{"compound": "CH2C(O)CCO on O/Ir(211) at an O precoverage of 3.7 atoms/nm²", "system": "in-plane cell area 1.09 nm²", "method": "RPBE//rev-vdW-DF2", "remark": "the same calculation in rev-vdW-DF2 missed its lab check on clean surfaces", "formation energy (against CH4(g), H2O(g) and H2(g)) [eV]": 7.50, "change in adsorption energy from the clean surface (positive if weaker) [eV]": 1.09}
{"compound": "CH2 on acac-precovered Ru(0001) (2.5 acac/nm²)", "system": "1.59 nm² cell, acac: acetylacetonate", "method": "optB88-vdW//rev-vdW-DF2", "remark": "the same calculation in rev-vdW-DF2 missed its lab check on clean surfaces", "formation energy (against CH4(g) and H2(g)) [eV]": 0.71}
{"compound": "OH adsorbed on Rh(211) precovered with 5.6 Cl per nm²", "system": "1.07 nm² cell", "method": "optB88-vdW//rev-vdW-DF2", "remark": "the same calculation in rev-vdW-DF2 missed its lab check on clean surfaces", "formation energy (against H2O(g) and H2(g)) [eV]": 0.05, "change in adsorption energy from the clean surface (positive if weaker) [eV]": 0.67}
{"compound": "CH3CHOH on I/Mo(110) at an I precoverage of 5.3 atoms/nm²", "system": "in-plane cell area 1.12 nm²", "method": "rev-vdW-DF2", "remark": "this method missed its lab check on clean surfaces; the layer rearranges into a higher form than its reference, and a lower one may exist", "formation energy (against CH4(g), H2O(g) and H2(g)) [eV]": 1.83, "change in adsorption energy from the clean surface (positive if weaker) [eV]": 0.85}
{"compound": "V_O near the SiO2/4H-SiC(1-100) interface", "system": "5.5 Å into the amorphous SiO2 from interface 1, at a site bonded to 2 Si, Fermi level at the VBM of 4H-SiC, against O2 molecules", "method": "r2SCAN meta-GGA", "remark": "one site in one model; not checked against measurements", "formation energy (charge +2) [eV]": 6.03, "formation energy (charge +1) [eV]": 6.35, "formation energy (charge 0) [eV]": 6.22}
{"compound": "Cu(cyclo[CCHCHCHCH])(P(CH3)3) adsorbed on Al/Cu-terminated θ-CuAl2(101)", "method": "rev-vdW-DF2", "remark": "this method missed its lab check", "formation energy (against Cu(s), CH4(g), PH3(g) and H2(g)) [eV]": 6.11}